Calculated properties

At the one-shot HSE06 on r2SCAN+rVV10 orbitals and geometries level, a substrate-free ZrO2 film 5 cation layers thick, cut parallel to the (111) plane of the non-polar Pbcn crystal (indices referred to a 5.0 × 5.6 × 5.2 Å cell, in-plane lattice parameters optimized, as-cut areas used, clean surfaces) (remark: not checked against measurements; the Pbcn crystal isn't quite a minimum; the film left that phase as it relaxed, and what it became depends on the search) shows a surface excess energy per unit area relative to the parent crystal, averaged over both sides of 0.691 J/m2 and an energy measured from that of the bulk P21/c monoclinic structure of 316.5 meV per cation.